Calculated properties

magnesium zinc cadmium sulfide MgZn4CdS6 (space group No. 5) by PBE+D3 => mh* (harmonic average over directions) 0.409 m₀
InP3O9 (space group Cc), -0.8% biaxial strain in the (001) plane by PBE+D3(BJ) (remark: doubtful) => mh* (harmonic average over directions) 3.163 m₀